Relaxed structures from a DFT study of a neutral Te atom on Si's site in clean Si(001)-2×1, with its top layer of As

They can include metastable forms and reference structures, such as a clean host or a free molecule. Learned potentials proposed many of the starting structures, and made any amorphous part.

A slab (As16H32Si207Te), relaxed in r2SCAN+rVV10 with the first 64 atoms held:
256
Lattice="15.3748 0 0 0 15.3748 0 0 0 32.5" pbc="T T F"
H 1.133 1.922 6
H 2.711 1.922 6
H 4.977 1.922 6
H 6.554 1.922 6
H 8.82 1.922 6
H 10.398 1.922 6
H 12.664 1.922 6
H 14.242 1.922 6
H 1.133 5.766 6
H 2.711 5.766 6
H 4.977 5.766 6
H 6.554 5.766 6
H 8.82 5.766 6
H 10.398 5.766 6
H 12.664 5.766 6
H 14.242 5.766 6
H 1.133 9.609 6
H 2.711 9.609 6
H 4.977 9.609 6
H 6.554 9.609 6
H 8.82 9.609 6
H 10.398 9.609 6
H 12.664 9.609 6
H 14.242 9.609 6
H 1.133 13.453 6
H 2.711 13.453 6
H 4.977 13.453 6
H 6.554 13.453 6
H 8.82 13.453 6
H 10.398 13.453 6
H 12.664 13.453 6
H 14.242 13.453 6
Si 0 1.922 6.968
Si 3.844 1.922 6.968
Si 7.687 1.922 6.968
Si 11.531 1.922 6.968
Si 0 5.766 6.968
Si 3.844 5.766 6.968
Si 7.687 5.766 6.968
Si 11.531 5.766 6.968
Si 0 9.609 6.968
Si 3.844 9.609 6.968
Si 7.687 9.609 6.968
Si 11.531 9.609 6.968
Si 0 13.453 6.968
Si 3.844 13.453 6.968
Si 7.687 13.453 6.968
Si 11.531 13.453 6.968
Si 0 0 8.327
Si 3.844 0 8.327
Si 7.687 0 8.327
Si 11.531 0 8.327
Si 0 3.844 8.327
Si 3.844 3.844 8.327
Si 7.687 3.844 8.327
Si 11.531 3.844 8.327
Si 0 7.687 8.327
Si 3.844 7.687 8.327
Si 7.687 7.687 8.327
Si 11.531 7.687 8.327
Si 0 11.531 8.327
Si 3.844 11.531 8.327
Si 7.687 11.531 8.327
Si 11.531 11.531 8.327
Si 1.922 0 9.672
Si 5.767 0 9.689
Si 9.609 0 9.679
Si 13.452 0 9.689
Si 1.922 3.843 9.679
Si 5.766 3.844 9.689
Si 9.609 3.844 9.681
Si 13.452 3.844 9.689
Si 1.922 7.687 9.678
Si 5.766 7.687 9.69
Si 9.609 7.688 9.681
Si 13.452 7.687 9.69
Si 1.922 11.531 9.679
Si 5.766 11.531 9.689
Si 9.609 11.531 9.681
Si 13.453 11.531 9.689
Si 1.922 1.918 11.027
Si 9.609 1.921 11.035
Si 1.922 5.766 11.032
Si 9.609 5.766 11.036
Si 1.922 9.609 11.032
Si 9.609 9.61 11.036
Si 1.921 13.457 11.027
Si 9.609 13.454 11.035
Si 5.768 1.922 11.052
Si 13.451 1.921 11.052
Si 5.767 5.766 11.053
Si 13.452 5.766 11.053
Si 5.767 9.609 11.053
Si 13.452 9.609 11.053
Si 5.767 13.453 11.052
Si 13.451 13.453 11.052
Si 0.013 1.918 12.394
Si 3.831 1.918 12.395
Si 7.7 1.923 12.405
Si 11.52 1.923 12.405
Si 0.011 5.766 12.4
Si 3.833 5.766 12.4
Si 7.699 5.767 12.405
Si 11.52 5.767 12.405
Si 0.011 9.609 12.4
Si 3.833 9.608 12.4
Si 7.699 9.608 12.405
Si 11.52 9.608 12.405
Si 0.012 13.457 12.395
Si 3.831 13.456 12.394
Si 7.699 13.453 12.405
Si 11.519 13.452 12.406
Si 0.024 3.838 13.748
Si 3.821 3.838 13.748
Si 0.022 11.536 13.749
Si 3.82 11.537 13.748
Si 0.014 0.001 13.758
Si 3.829 0 13.758
Si 7.703 0.001 13.763
Si 11.515 0 13.763
Si 7.706 3.846 13.763
Si 11.513 3.846 13.763
Si 0.017 7.687 13.76
Si 3.826 7.687 13.76
Si 7.703 7.688 13.766
Si 11.515 7.687 13.766
Si 7.705 11.529 13.763
Si 11.512 11.529 13.764
Si 1.922 0 15.147
Si 5.765 0 15.089
Si 13.453 0 15.089
Si 1.922 3.845 15.147
Si 5.756 3.835 15.07
Si 13.464 3.835 15.071
Si 5.763 7.688 15.085
Si 13.455 7.688 15.086
Si 1.922 11.53 15.147
Si 5.755 11.541 15.071
Si 13.462 11.54 15.071
Si 9.609 0.001 15.154
Si 9.61 3.854 15.161
Si 1.922 7.688 15.155
Si 9.609 7.688 15.162
Si 9.608 11.522 15.163
Si 5.761 1.924 16.429
Si 13.457 1.923 16.43
Si 5.746 5.758 16.412
Si 13.473 5.757 16.413
Si 5.745 9.619 16.412
Si 13.472 9.618 16.413
Si 5.761 13.453 16.43
Si 13.457 13.452 16.43
Si 1.921 1.924 16.517
Si 9.609 1.928 16.524
Si 1.923 5.762 16.525
Si 9.61 5.772 16.546
Si 1.921 9.613 16.525
Si 9.609 9.602 16.547
Si 9.609 13.448 16.524
Si 1.922 13.451 16.517
Si 3.887 1.924 17.833
Si 7.637 1.925 17.832
Si 11.581 1.925 17.832
Si 15.331 1.923 17.834
Si 7.606 5.745 17.81
Si 11.613 5.744 17.81
Si 3.89 5.768 17.835
Si 15.33 5.766 17.835
Si 3.888 9.611 17.835
Si 7.605 9.632 17.809
Si 11.613 9.63 17.812
Si 15.329 9.609 17.835
Si 3.887 13.453 17.834
Si 7.637 13.45 17.832
Si 11.581 13.451 17.833
Si 15.331 13.452 17.834
Si 7.23 7.688 19.039
Si 11.979 7.686 19.045
Si 3.905 0.001 19.189
Si 7.614 0.001 19.188
Si 11.604 0.001 19.189
Si 15.312 0.001 19.19
Si 3.901 3.847 19.191
Si 7.601 3.847 19.197
Si 11.614 3.848 19.196
Si 15.317 3.845 19.192
Si 3.892 7.69 19.191
Si 15.325 7.687 19.191
Si 3.902 11.532 19.193
Si 7.604 11.528 19.197
Si 11.617 11.529 19.198
Si 15.318 11.53 19.191
Te 9.607 7.695 20.294
Si 1.921 0.001 20.419
Si 9.608 0.002 20.4
Si 1.921 3.846 20.42
Si 9.608 3.813 20.379
Si 1.921 7.689 20.407
Si 1.923 11.532 20.42
Si 9.61 11.566 20.381
Si 5.759 0.001 20.676
Si 13.458 0.001 20.675
Si 5.749 3.844 20.683
Si 13.467 3.843 20.683
Si 5.662 7.69 20.734
Si 13.555 7.689 20.733
Si 5.752 11.534 20.684
Si 13.469 11.534 20.684
Si 1.921 1.924 21.722
Si 9.608 1.912 21.715
Si 1.922 5.772 21.714
Si 1.921 9.606 21.715
Si 1.922 13.454 21.722
Si 9.609 13.467 21.716
Si 9.611 5.623 21.82
Si 9.609 9.761 21.827
Si 5.754 1.921 22.087
Si 13.464 1.921 22.087
Si 5.731 5.756 22.103
Si 13.488 5.756 22.103
Si 5.731 9.622 22.106
Si 13.488 9.622 22.104
Si 5.754 13.457 22.088
Si 13.464 13.457 22.088
Si 7.855 1.92 23.233
Si 11.361 1.918 23.233
Si 7.856 13.459 23.234
Si 11.362 13.458 23.233
Si 0.181 1.922 23.252
Si 3.662 1.921 23.253
Si 0.2 5.759 23.262
Si 3.644 5.759 23.261
Si 7.822 5.778 23.263
Si 11.396 5.775 23.264
Si 0.2 9.619 23.261
Si 3.643 9.62 23.263
Si 7.822 9.605 23.269
Si 11.397 9.599 23.268
Si 0.181 13.458 23.253
Si 3.662 13.456 23.253
As 0.645 0.002 24.681
As 3.197 0.002 24.68
As 8.332 0.003 24.663
As 10.886 0.002 24.662
As 0.648 3.838 24.686
As 3.199 3.836 24.687
As 8.328 3.842 24.659
As 10.891 3.839 24.661
As 0.647 7.689 24.685
As 3.195 7.688 24.684
As 8.335 7.689 24.675
As 10.885 7.686 24.678
As 0.647 11.542 24.686
As 3.197 11.539 24.69
As 8.331 11.542 24.664
As 10.895 11.537 24.663

A slab (As16H32Si207Te), relaxed in r2SCAN+rVV10 with the first 64 atoms held:
256
Lattice="15.3748 0 0 0 15.3748 0 0 0 32.5" pbc="T T F"
H 1.133 1.922 6
H 2.711 1.922 6
H 4.977 1.922 6
H 6.554 1.922 6
H 8.82 1.922 6
H 10.398 1.922 6
H 12.664 1.922 6
H 14.242 1.922 6
H 1.133 5.766 6
H 2.711 5.766 6
H 4.977 5.766 6
H 6.554 5.766 6
H 8.82 5.766 6
H 10.398 5.766 6
H 12.664 5.766 6
H 14.242 5.766 6
H 1.133 9.609 6
H 2.711 9.609 6
H 4.977 9.609 6
H 6.554 9.609 6
H 8.82 9.609 6
H 10.398 9.609 6
H 12.664 9.609 6
H 14.242 9.609 6
H 1.133 13.453 6
H 2.711 13.453 6
H 4.977 13.453 6
H 6.554 13.453 6
H 8.82 13.453 6
H 10.398 13.453 6
H 12.664 13.453 6
H 14.242 13.453 6
Si 0 1.922 6.968
Si 3.844 1.922 6.968
Si 7.687 1.922 6.968
Si 11.531 1.922 6.968
Si 0 5.766 6.968
Si 3.844 5.766 6.968
Si 7.687 5.766 6.968
Si 11.531 5.766 6.968
Si 0 9.609 6.968
Si 3.844 9.609 6.968
Si 7.687 9.609 6.968
Si 11.531 9.609 6.968
Si 0 13.453 6.968
Si 3.844 13.453 6.968
Si 7.687 13.453 6.968
Si 11.531 13.453 6.968
Si 0 0 8.327
Si 3.844 0 8.327
Si 7.687 0 8.327
Si 11.531 0 8.327
Si 0 3.844 8.327
Si 3.844 3.844 8.327
Si 7.687 3.844 8.327
Si 11.531 3.844 8.327
Si 0 7.687 8.327
Si 3.844 7.687 8.327
Si 7.687 7.687 8.327
Si 11.531 7.687 8.327
Si 0 11.531 8.327
Si 3.844 11.531 8.327
Si 7.687 11.531 8.327
Si 11.531 11.531 8.327
Si 5.765 -0.001 9.689
Si 1.921 3.844 9.682
Si 5.766 3.843 9.689
Si 9.609 3.843 9.681
Si 13.454 3.843 9.689
Si 1.921 7.688 9.682
Si 5.765 7.689 9.689
Si 9.609 7.689 9.681
Si 13.454 7.688 9.689
Si 1.92 11.533 9.68
Si 5.765 11.533 9.689
Si 9.608 11.533 9.681
Si 13.456 11.536 9.685
Si 1.92 15.373 9.679
Si 9.609 15.373 9.681
Si 13.456 15.37 9.684
Si 1.918 1.919 11.033
Si 5.764 1.92 11.05
Si 9.612 1.919 11.034
Si 13.464 1.914 11.039
Si 1.919 5.766 11.039
Si 9.61 5.766 11.034
Si 1.917 9.613 11.034
Si 9.609 9.612 11.034
Si 13.461 9.617 11.041
Si 1.918 13.453 11.037
Si 9.606 13.453 11.039
Si 5.764 5.766 11.051
Si 13.452 5.766 11.052
Si 5.763 9.612 11.05
Si 5.763 13.454 11.054
Si 13.451 13.453 11.053
Si 0.01 1.922 12.405
Si 3.828 1.914 12.396
Si 7.696 1.917 12.399
Si 11.537 1.905 12.382
Si 0.007 5.767 12.409
Si 3.834 5.767 12.405
Si 7.696 5.766 12.401
Si 11.52 5.766 12.404
Si 0.008 9.613 12.406
Si 3.828 9.619 12.398
Si 7.694 9.615 12.401
Si 11.533 9.625 12.385
Si 0.007 13.454 12.406
Si 3.83 13.454 12.405
Si 7.692 13.454 12.406
Si 11.519 13.453 12.405
Si 11.536 3.824 13.737
Si 11.533 7.705 13.741
Si 0.009 0.002 13.768
Si 3.822 -0.001 13.766
Si 7.696 0.002 13.768
Si 11.515 -0.001 13.763
Si 0.013 3.843 13.769
Si 3.816 3.838 13.755
Si 7.7 3.84 13.755
Si 0.011 7.692 13.769
Si 3.814 7.694 13.756
Si 7.698 7.692 13.758
Si 0.009 11.533 13.768
Si 3.821 11.535 13.767
Si 7.695 11.531 13.768
Si 11.513 11.533 13.764
Si 13.447 0.001 15.098
Si 5.757 3.81 15.072
Si 9.63 3.794 15.102
Si 13.45 3.842 15.097
Si 5.755 7.722 15.073
Si 9.627 7.733 15.108
Si 13.449 7.692 15.099
Si 5.757 11.537 15.097
Si 13.447 11.534 15.098
Si 5.757 15.371 15.097
Si 1.916 0.002 15.159
Si 1.92 3.846 15.163
Si 1.919 7.692 15.163
Si 1.915 11.535 15.16
Si 9.603 11.535 15.155
Si 9.605 15.371 15.153
Si 5.543 5.765 16.313
Si 9.91 5.759 16.291
Si 5.749 1.914 16.449
Si 13.448 1.922 16.445
Si 13.467 5.767 16.441
Si 5.749 9.618 16.449
Si 13.446 9.613 16.445
Si 13.444 13.455 16.446
Si 1.91 1.924 16.533
Si 9.603 1.916 16.527
Si 1.909 5.77 16.536
Si 1.91 9.614 16.535
Si 9.599 9.617 16.529
Si 1.913 13.455 16.534
Si 5.754 13.455 16.45
Si 9.601 13.454 16.53
Si 7.631 1.883 17.835
Si 11.568 1.923 17.847
Si 11.566 9.616 17.847
Si 7.628 9.66 17.839
Si 7.632 13.458 17.85
Si 11.566 13.456 17.847
Si 3.873 1.922 17.856
Si 15.319 1.924 17.853
Si 3.841 5.773 17.889
Te 7.664 5.78 17.86
Si 11.624 5.768 17.861
Si 15.327 5.769 17.857
Si 3.873 9.618 17.858
Si 15.318 9.613 17.853
Si 3.878 13.457 17.853
Si 15.32 13.456 17.852
Si 3.893 0.002 19.217
Si 11.583 0.002 19.209
Si 15.297 0.003 19.214
Si 3.887 3.84 19.224
Si 11.586 3.844 19.211
Si 15.297 3.845 19.214
Si 3.886 7.703 19.229
Si 11.585 7.694 19.21
Si 15.294 7.693 19.215
Si 3.891 11.54 19.22
Si 7.606 11.55 19.224
Si 11.581 11.536 19.21
Si 15.297 11.534 19.213
Si 7.608 15.368 19.221
Si 7.594 3.607 19.394
Si 7.59 7.954 19.418
Si 1.906 0.004 20.445
Si 9.598 0.004 20.44
Si 1.905 11.537 20.446
Si 9.597 11.535 20.441
Si 1.901 3.845 20.452
Si 9.628 3.838 20.475
Si 1.898 7.698 20.454
Si 9.629 7.704 20.479
Si 5.746 0.007 20.708
Si 13.438 0.005 20.697
Si 13.438 3.846 20.701
Si 13.436 7.694 20.701
Si 5.744 11.536 20.711
Si 13.436 11.535 20.697
Si 5.704 3.833 20.756
Si 5.698 7.716 20.767
Si 9.593 13.457 21.747
Si 1.907 1.922 21.756
Si 9.6 1.912 21.765
Si 1.903 5.771 21.753
Si 9.589 5.77 21.758
Si 1.904 9.621 21.76
Si 9.603 9.631 21.77
Si 1.901 13.458 21.751
Si 5.732 1.909 22.149
Si 13.436 1.923 22.111
Si 5.736 5.772 22.142
Si 13.432 5.77 22.108
Si 13.435 9.617 22.112
Si 5.738 13.459 22.121
Si 13.43 13.458 22.106
Si 5.727 9.638 22.157
Si 0.153 1.925 23.273
Si 3.633 1.913 23.306
Si 7.847 1.926 23.283
Si 11.347 1.918 23.289
Si 0.151 5.772 23.273
Si 3.636 5.772 23.295
Si 7.844 5.772 23.288
Si 11.34 5.769 23.279
Si 0.152 9.62 23.276
Si 3.629 9.633 23.312
Si 7.847 9.619 23.285
Si 11.35 9.626 23.294
Si 0.147 13.46 23.27
Si 3.637 13.458 23.288
Si 7.844 13.458 23.273
Si 11.339 13.458 23.274
As 0.601 0.002 24.703
As 8.316 0.002 24.704
As 0.612 3.849 24.701
As 3.162 3.846 24.72
As 8.317 3.848 24.71
As 10.872 3.847 24.707
As 0.609 7.694 24.702
As 3.16 7.697 24.722
As 8.319 7.695 24.711
As 10.874 7.692 24.707
As 0.596 11.545 24.706
As 3.147 11.55 24.73
As 8.319 11.543 24.708
As 10.877 11.546 24.716
As 3.153 15.37 24.725
As 10.873 15.372 24.711

A slab (As16H32Si207Te), relaxed in r2SCAN+rVV10 with the first 64 atoms held:
256
Lattice="15.3748 0 0 0 15.3748 0 0 0 32.5" pbc="T T F"
H 1.133 1.922 6
H 2.711 1.922 6
H 4.977 1.922 6
H 6.554 1.922 6
H 8.82 1.922 6
H 10.398 1.922 6
H 12.664 1.922 6
H 14.242 1.922 6
H 1.133 5.766 6
H 2.711 5.766 6
H 4.977 5.766 6
H 6.554 5.766 6
H 8.82 5.766 6
H 10.398 5.766 6
H 12.664 5.766 6
H 14.242 5.766 6
H 1.133 9.609 6
H 2.711 9.609 6
H 4.977 9.609 6
H 6.554 9.609 6
H 8.82 9.609 6
H 10.398 9.609 6
H 12.664 9.609 6
H 14.242 9.609 6
H 1.133 13.453 6
H 2.711 13.453 6
H 4.977 13.453 6
H 6.554 13.453 6
H 8.82 13.453 6
H 10.398 13.453 6
H 12.664 13.453 6
H 14.242 13.453 6
Si 0 1.922 6.968
Si 3.844 1.922 6.968
Si 7.687 1.922 6.968
Si 11.531 1.922 6.968
Si 0 5.766 6.968
Si 3.844 5.766 6.968
Si 7.687 5.766 6.968
Si 11.531 5.766 6.968
Si 0 9.609 6.968
Si 3.844 9.609 6.968
Si 7.687 9.609 6.968
Si 11.531 9.609 6.968
Si 0 13.453 6.968
Si 3.844 13.453 6.968
Si 7.687 13.453 6.968
Si 11.531 13.453 6.968
Si 0 0 8.327
Si 3.844 0 8.327
Si 7.687 0 8.327
Si 11.531 0 8.327
Si 0 3.844 8.327
Si 3.844 3.844 8.327
Si 7.687 3.844 8.327
Si 11.531 3.844 8.327
Si 0 7.687 8.327
Si 3.844 7.687 8.327
Si 7.687 7.687 8.327
Si 11.531 7.687 8.327
Si 0 11.531 8.327
Si 3.844 11.531 8.327
Si 7.687 11.531 8.327
Si 11.531 11.531 8.327
Si 1.923 -0.001 9.682
Si 5.765 0.001 9.692
Si 9.611 -0.001 9.684
Si 13.453 0 9.692
Si 1.922 3.841 9.682
Si 5.761 3.829 9.681
Si 9.613 3.829 9.676
Si 13.454 3.842 9.692
Si 1.923 7.687 9.685
Si 5.764 7.688 9.684
Si 9.61 7.687 9.681
Si 13.453 7.686 9.695
Si 1.922 11.534 9.681
Si 5.76 11.548 9.679
Si 9.613 11.544 9.676
Si 13.454 11.53 9.693
Si 1.925 1.92 11.04
Si 9.617 1.918 11.047
Si 1.916 5.763 11.039
Si 5.724 5.755 11.025
Si 9.646 5.754 11.016
Si 1.914 9.612 11.038
Si 5.721 9.624 11.02
Si 9.643 9.619 11.017
Si 1.925 13.453 11.041
Si 9.616 13.455 11.047
Si 5.769 1.92 11.062
Si 13.458 1.921 11.057
Si 13.458 5.763 11.058
Si 13.456 9.608 11.059
Si 5.768 13.456 11.062
Si 13.457 13.452 11.057
Si 7.686 5.533 12.248
Si 7.678 9.849 12.24
Si 0.014 1.921 12.411
Si 3.837 1.917 12.411
Si 7.704 1.909 12.411
Si 11.531 1.918 12.415
Si 0.013 5.764 12.414
Si 3.823 5.757 12.411
Si 11.531 5.761 12.416
Si 0.01 9.609 12.414
Si 3.823 9.618 12.409
Si 11.531 9.609 12.417
Si 0.014 13.452 12.411
Si 3.836 13.456 12.411
Si 7.703 13.467 12.411
Si 11.529 13.453 12.414
Si 0.022 -0.001 13.774
Si 3.836 -0.001 13.777
Si 7.712 0 13.785
Si 0.021 3.841 13.773
Si 3.831 3.837 13.775
Si 7.712 3.8 13.798
Si 11.528 3.838 13.779
Si 0.031 7.686 13.772
Si 3.794 7.688 13.751
Te 7.75 7.691 13.792
Si 11.581 7.684 13.768
Si 0.021 11.532 13.772
Si 3.832 11.536 13.774
Si 11.528 11.533 13.778
Si 7.709 11.576 13.796
Si 11.527 15.373 13.778
Si 5.772 -0.001 15.108
Si 5.768 3.832 15.108
Si 13.466 3.839 15.11
Si 13.485 7.685 15.116
Si 5.768 11.538 15.11
Si 13.466 11.531 15.11
Si 13.463 15.373 15.109
Si 1.929 -0.001 15.167
Si 1.926 3.84 15.168
Si 9.625 3.834 15.177
Si 1.924 7.687 15.174
Si 1.926 11.533 15.167
Si 9.623 11.536 15.175
Si 9.624 15.371 15.172
Si 5.553 7.686 15.26
Si 9.955 7.679 15.425
Si 1.932 1.919 16.543
Si 5.776 1.916 16.462
Si 13.466 1.918 16.458
Si 5.774 5.726 16.489
Si 1.936 5.761 16.542
Si 13.467 5.76 16.458
Si 1.934 9.613 16.541
Si 5.771 9.647 16.49
Si 13.466 9.61 16.458
Si 1.931 13.454 16.542
Si 5.775 13.456 16.462
Si 9.625 13.454 16.548
Si 13.465 13.451 16.459
Si 9.627 1.914 16.55
Si 9.65 5.71 16.603
Si 9.647 9.654 16.599
Si 3.898 1.919 17.864
Si 7.657 1.92 17.861
Si 11.595 1.917 17.868
Si 15.342 1.919 17.863
Si 11.615 5.744 17.892
Si 3.891 5.754 17.878
Si 7.66 5.756 17.874
Si 15.345 5.758 17.862
Si 3.889 9.617 17.878
Si 7.658 9.612 17.873
Si 11.613 9.625 17.889
Si 15.342 9.612 17.862
Si 7.656 13.45 17.861
Si 3.897 13.454 17.863
Si 11.594 13.452 17.867
Si 15.341 13.451 17.863
Si 3.921 -0.002 19.225
Si 3.918 3.831 19.237
Si 7.642 3.834 19.232
Si 11.633 3.824 19.249
Si 15.326 3.838 19.227
Si 3.925 7.686 19.224
Si 7.641 7.684 19.227
Si 11.614 7.685 19.224
Si 15.325 7.685 19.22
Si 3.917 11.541 19.236
Si 7.64 11.534 19.23
Si 11.629 11.546 19.248
Si 15.326 11.532 19.227
Si 7.638 15.372 19.223
Si 11.613 15.372 19.227
Si 15.324 15.372 19.225
Si 1.936 7.685 20.449
Si 1.933 3.835 20.46
Si 9.633 3.836 20.455
Si 9.63 7.684 20.453
Si 1.933 11.535 20.46
Si 9.63 11.533 20.455
Si 1.935 15.372 20.454
Si 9.625 15.372 20.451
Si 5.783 3.837 20.715
Si 13.483 3.829 20.732
Si 5.782 7.685 20.712
Si 13.47 7.685 20.714
Si 5.782 11.532 20.715
Si 13.481 11.54 20.731
Si 5.781 15.373 20.71
Si 13.471 15.372 20.718
Si 1.935 1.914 21.765
Si 9.629 1.916 21.759
Si 1.937 5.763 21.755
Si 9.628 5.761 21.754
Si 1.938 9.607 21.755
Si 9.627 9.608 21.754
Si 1.935 13.455 21.764
Si 9.627 13.453 21.758
Si 5.784 1.917 22.123
Si 13.479 1.911 22.139
Si 5.784 5.762 22.12
Si 13.473 5.762 22.126
Si 5.784 9.608 22.12
Si 13.473 9.607 22.125
Si 5.783 13.453 22.123
Si 13.478 13.457 22.138
Si 0.199 1.911 23.302
Si 3.687 1.917 23.284
Si 7.882 1.917 23.284
Si 11.374 1.915 23.287
Si 0.196 5.764 23.286
Si 3.686 5.763 23.279
Si 7.882 5.762 23.28
Si 11.373 5.762 23.281
Si 0.196 9.606 23.285
Si 3.686 9.606 23.279
Si 7.881 9.608 23.28
Si 11.372 9.607 23.281
Si 0.198 13.458 23.3
Si 3.687 13.453 23.284
Si 7.881 13.454 23.284
Si 11.373 13.452 23.286
As 0.668 3.843 24.716
As 3.221 3.842 24.708
As 8.35 3.841 24.709
As 10.903 3.84 24.71
As 0.668 7.685 24.712
As 3.221 7.684 24.707
As 8.349 7.685 24.706
As 10.902 7.685 24.707
As 0.668 11.527 24.715
As 3.221 11.527 24.708
As 8.348 11.529 24.709
As 10.902 11.528 24.709
As 0.677 15.371 24.733
As 3.23 15.372 24.717
As 8.348 15.372 24.715
As 10.902 15.371 24.717
